Computed values

crystal	symmetry	theory	reciprocal of the direction-averaged inverse hole effective mass [m_0]
InNa4ScSe8Y2	C2/m, #12	r²SCAN	0.432
rock-salt CsF	Fm-3m	GGA-PBEsol	1.809